{"formula": "Cu₂CdSnS₂Se₂", "sg": "No. 5", "xc": "SOGGA", "volume per atom [A^3/atom]": 22.1}
{"formula": "Fe₆SnGe", "sg": "No. 123", "xc": "DFT (r2SCAN)", "volume per atom [A^3/atom]": 13.2}
{"formula": "Cd₃ZnS₃Te", "sg": "No. 156", "case": "-3% biaxial strain in the (0001) plane", "xc": "PET-OMat-S (machine-learned potential)", "volume per atom [A^3/atom]": 25.9}
{"formula": "In₄PAsSb₂", "sg": "No. 160", "case": "at 1 GPa", "xc": "hybrid DFT (HSE06)", "volume per atom [A^3/atom]": 30.4}
{"formula": "MgZnPbSnSe₄", "sg": "No. 10", "xc": "SevenNet-l3i5 (machine-learned potential)", "volume per atom [A^3/atom]": 24.4}
{"formula": "PbSiC", "sg": "No. 8", "xc": "r2SCAN+SOC", "volume per atom [A^3/atom]": 22.6}
{"formula": "ZrMoN", "sg": "No. 129", "xc": "PET-OMat-S (machine-learned potential)", "volume per atom [A^3/atom]": 13.6}
{"formula": "LiFeF₄", "sg": "No. 65", "xc": "hybrid DFT (HSE06)", "volume per atom [A^3/atom]": 11.1}